Calculated properties

Task: estimate the DFT (r2SCAN) result for monoclinic K₂WO₃S [C2/m].
Answer: effective electron mass in the b direction 2.9 m_0, electron effective mass at 3° from [10−1] 3.3 m_0 and electron effective mass at 22° from the normal to the ab plane 7.5 m_0

Task: estimate the r2SCAN+U result for triclinic Na₂CeNiF₈ [P-1].
Answer: electron effective mass along [100] 4.3 m_0

Q: What does DFT (r2SCAN) give for tetragonal Cs₂AmO₄ [I4/mmm]?
A: The effective mass of conduction electrons within the a–b plane is 2.8 m_0.

Q: What does r2SCAN+U give for orthorhombic MgZnV₄O₁₀ [Amm2]?
A: The effective electron mass in the b direction is 2.3 m_0 and the electron mass parallel to the c-axis is 26 m_0.

Q: What does r2SCAN+rVV10 give for tetragonal CdAu₂I₄ [I-4]?
A: The effective mass of conduction electrons within the a–b plane is 0.19 m_0 and the electron mass parallel to the c-axis is 0.20 m_0.

Q: What does r2SCAN+U+rVV10 give for TlCoAsCl6 [P312]?
A: The effective mass of conduction electrons within the a–b plane is 11 m_0.

Task: estimate the r2SCAN+U result for monoclinic MnPaNpO₆ [C2/c].
Answer: electron effective mass at 11° from [101] 8.0 m_0, electron effective mass at 10° from [10−1] 12 m_0 and effective electron mass in the b direction 22 m_0

Task: estimate the r2SCAN+rVV10 result for monoclinic Cs₂KTlCl₄ [P2/m].
Answer: effective electron mass in the b direction 0.50 m_0, electron effective mass at 8° from [101] 0.64 m_0 and electron effective mass at 8° from [10−1] 1.4 m_0

Q: What does r2SCAN+rVV10 give for monoclinic C₁₁H₁₆NO₅P [P2₁]?
A: The effective electron mass in the b direction is 1.8 m_0.

Task: estimate the DFT (r2SCAN) result for orthorhombic RbLi₆(BO₃)₂F [Pnma].
Answer: effective electron mass in the b direction 0.56 m_0, electron effective mass along [100] 0.65 m_0 and electron mass parallel to the c-axis 0.70 m_0

Task: estimate the r2SCAN+rVV10 result for rhombohedral AcMgPbI [R-3m].
Answer: effective mass of conduction electrons within the a–b plane 0.46 m_0 and electron mass parallel to the c-axis 0.54 m_0

Q: What does DFT (r2SCAN) give for triclinic Rb₂HgB₉Se₉ [P-1]?
A: The electron effective mass at 9° from [1−11] is 0.63 m_0, the electron effective mass at 12° from [10−1] is 0.77 m_0 and the m_e* at 19° from the (010) plane normal is 0.99 m_0.